First-principles data

* beta-gallium sesquioxide, interstitial N (N(i)), charge +2, C1 symmetry, local vibrational mode: the highest of 2, mainly a stretch of O-N: r²SCAN (remark: its lab check passed, but had no case like this) harmonic ¹⁴N → ¹⁵N isotope shift for the defect N atom -25.2 cm⁻¹, harmonic isotopic shift on replacing ¹⁶O with ¹⁸O at a site 1.30 Å from the defect's N -25.9 cm⁻¹
* diamond cubic elemental silicon (Fd-3m), N-C pair (N(Si)–C(i)), charge -1, C1 symmetry, local vibrational mode: the 4th highest of 5: r²SCAN harmonic vibrational frequency shift on substituting ¹³C for the defect's ¹²C -19.2 cm⁻¹
* zincblende gallium monoarsenide, Sn-H pair (Sn(Ga)–H(i)), charge 0, C3v symmetry, local vibrational mode: the highest of 2, mainly a stretch of Sn-H: r²SCAN deuterium isotopic shift Δν in the harmonic approximation (D substituted for the defect H) -422.1 cm⁻¹, harmonic isotopic frequency ratio ω_H/ω_D (D substituted for the H atom of the defect) 1.410
* beta-trisilicon tetranitride, Al-C pair (Al(Si)–C(Si)), charge 0, C1 symmetry, local vibrational mode: the 3rd highest of 3, mostly of atoms other than the defect's C, in a phonon gap: r²SCAN (remark: its lab check passed, but had no case like this; may lie within the host's longitudinal optical band) harmonic vibrational frequency shift on substituting ¹³C for the defect's ¹²C -1.6 cm⁻¹
* ordered Hf0.5Zr0.5O2 (Pc), Al-H pair (Al(Hf)–H(i)), polar orthorhombic phase, Hf and Zr in alternate (001) planes, charge 0, C1 symmetry, local vibrational mode: the highest of 2, mainly a stretch of O-H: r²SCAN deuterium isotopic shift Δν in the harmonic approximation (D substituted for the defect H) -951.7 cm⁻¹, harmonic isotopic frequency ratio ω_H/ω_D (D substituted for the H atom of the defect) 1.375, harmonic isotopic shift on replacing ¹⁶O with ¹⁸O at a site 0.98 Å from the defect's H -10.8 cm⁻¹
* h-boron nitride, B-H pair (B(N)–H(i)), at the measured lattice, charge +1, Cs symmetry, local vibrational mode: the 2nd highest of 2, mainly a stretch of B-H: r²SCAN Δω_harm (¹¹B → ¹⁰B, one B at 1.30 Å from the defect H atom) 5.7 cm⁻¹
* alpha-Al2O3 (R-3c), F on O's site next to interstitial H, charge -2, C1 symmetry, local vibrational mode: the highest of 3, an asymmetric Al-H-Al stretch: r²SCAN (remark: rough, as the stretch pulls hard on its neighbours) deuterium isotopic shift Δν in the harmonic approximation (D substituted for the defect H) -722.7 cm⁻¹, harmonic isotopic frequency ratio ω_H/ω_D (D substituted for the H atom of the defect) 1.401
* zincblende indium monophosphide (F-43m), N-O pair (N(P)–O(P)), charge 0, Cs symmetry, local vibrational mode: the 5th highest of 6: r²SCAN harmonic wavenumber shift Δν on substituting ¹⁸O for ¹⁶O at the defect's oxygen site -19.6 cm⁻¹
* alpha-quartz SiO2 (P3221), C on Si's site next to a vacancy of Si, charge 0, C1 symmetry, local vibrational mode: the 3rd highest of 5, in a phonon gap: r²SCAN (remark: its lab check passed, but had no case like this; may depend on the cell's size and k-points) harmonic wavenumber shift Δν on substituting ¹⁸O for ¹⁶O at the defect's oxygen site -2.1 cm⁻¹
* 4H-carborundum (P63mc), Be-O pair (Be(Si)–O(i)), 4H polytype, charge -2, Cs symmetry, local vibrational mode: the 3rd highest of 5, mostly of atoms other than the defect's O and Be, in a phonon gap: r²SCAN (remark: its lab check passed, but had no case like this) harmonic wavenumber shift Δν on substituting ¹⁸O for ¹⁶O at the defect's oxygen site -1.3 cm⁻¹
* zinc-blende SiGe (F-43m), interstitial H next to interstitial O, an ordered alloy, charge -1, Cs symmetry, local vibrational mode: the 7th highest of 8, in a phonon gap: r²SCAN (remark: its lab check passed, but had no case like this) harmonic wavenumber shift Δν on substituting ¹⁸O for ¹⁶O at the defect's oxygen site -5.0 cm⁻¹, Δω_harm (²⁸Si→³⁰Si, one Si at 1.60 Å from defect H) -4.0 cm⁻¹
* indium gallium zinc oxide (P2/m), N-N pair (N(O)–N(O)), Ga and Zn ordered in rows, charge +2, C1 symmetry, local vibrational mode: the only one, mainly a stretch of N-N: r²SCAN (remark: its lab check passed, but had no case like this; the ground state's spin is unsure) change in harmonic vibrational wavenumber upon ¹⁵N labeling of both ¹⁴N atoms in the defect -45.5 cm⁻¹